Computed values

- adsorbate-free Si(100) with buckled Si-Si dimers in a p(2×2) arrangement, surface Si atom (bonded to 3 Si, and to C of the adsorbate; 0.4 Å below the adsorbate-free surface's top heavy atom; one of 2 alike) beside intact adsorbed CH2, surface concentration Γ = 0.85 nm⁻²: r2SCAN on r2SCAN+rVV10 geometries Bader charge on Si in the ground state 0.46 e, net Bader charge of the core-ionized silicon atom, core-hole charge included -0.66 e, initial-state Si 2p3/2 CLS range over like atoms (max − min) 0.22 eV
- a-SiO2 with CH3 bonded to surface Si at 4.1 groups/nm², surface Si atom (bonded to 2 O and C, and to Cl of the adsorbate; 1.9 Å below the adsorbate-free surface's top heavy atom) beside reacted ZrCl4 (split into Cl3Zr (on O) and Cl (on Si)), surface concentration Γ = 0.69 nm⁻²: r2SCAN on r2SCAN+rVV10 geometries (remark: one small patch, and a learned potential made the glass; other products may be lower) Bader charge on Si in the ground state 3.05 e, net Bader charge of the core-ionized silicon atom, core-hole charge included 2.75 e